{"formula": "ordered CaCdSi0.5Ge0.5", "sg": "Imma", "xc": "PET-OMat-S (machine-learned potential)", "v_t (polycrystal) [km s⁻¹]": 2.463, "Debye temperature derived from elastic moduli [K]": 282.3}
{"formula": "N2S3O", "sg": "Cc", "case": "2 GPa", "xc": "HSE06+D3(BJ)", "computed bandgap [eV]": 3.00}
{"formula": "Al2CdTe4", "sg": "P-42m", "xc": "r2SCAN", "remark": "without LO-TO splitting", "top zone-centre optical mode [cm⁻¹]": 349}
{"formula": "HfAsN", "sg": "P4/nmm", "xc": "PET-MAD-S 1.6 (machine-learned potential)", "E_f [eV per atom]": -1.28}
{"formula": "VHfI6", "sg": "P-31m", "xc": "rVV10", "remark": "not the ground state", "elastic constant C44 [GPa]": 5.28, "largest on-site spin moment [μ_B]": 2.567, "Poisson's ratio from the Hill-averaged bulk and shear moduli": 0.266}
{"formula": "Sn2Mo", "sg": "I4/mcm", "xc": "PET-OMat-S (machine-learned potential)", "average volume per atom [Å^3/atom]": 21.1}
{"formula": "Pt3Co", "sg": "C2/m", "xc": "HSE06", "longitudinal wave velocity of the polycrystalline aggregate [km s⁻¹]": 4.359, "v_t (polycrystal) [km s⁻¹]": 2.210, "Debye temperature derived from elastic moduli [K]": 301.0}
{"formula": "PdHf2N", "sg": "R-3m", "xc": "HSE06", "computed bandgap [eV]": 0.00}